DFT results

Sr2In3GaAs4 (P3m1) by r2SCAN → E_f -0.8 eV per atom
CaNiCo2O6 (C2/m) by r2SCAN+rVV10 → V/N 11 Å^3/atom